Calculated properties

InGaZnO4 (P2/m), Sn on In's site next to a vacancy of Ga, Ga and Zn ordered in rows, charge -1, spin 1/2, on the In site with 6 O at a mean 2.19 Å, about C1 symmetry / HSE06 hybrid DFT / combined contribution of all gallium atoms to the net spin magnetisation: -0.01 electrons / combined contribution of all indium atoms to the net spin magnetisation: 0.00 electrons / combined contribution of all oxygen atoms to the net spin magnetisation: 0.99 electrons / combined contribution of all tin atoms to the net spin magnetisation: 0.00 electrons / combined contribution of all zinc atoms to the net spin magnetisation: 0.01 electrons